First-principles data

crystal, space group, method, average volume per atom [A^3/atom]
orthorhombic Li2 Na1 Se9, Imm2, GGA-PBEsol, 22.5